First-principles data

Compound, Symmetry, Method, Average distance from the W site to the atoms in its nearest-neighbour shell [angstrom]
ZrW3O8, Cm, DFT (r2SCAN), 2.023